{"formula": "Au", "sg": "Fm-3m", "case": "freestanding (111) thin film (t = 1.19 nm), slab of 5 atomic layers, ordered O adlayer (6.8 atoms/nm²) on the top surface", "xc": "r2SCAN", "remark": "partly reconstructed from the ideal cut; the adsorbed layer is unstable against desorbing as molecules", "perpendicular offset Δz of O above the highest-lying atom of the film [Å]": 0.57, "smallest O adatom–Au nearest-neighbour separation [Å]": 2.03}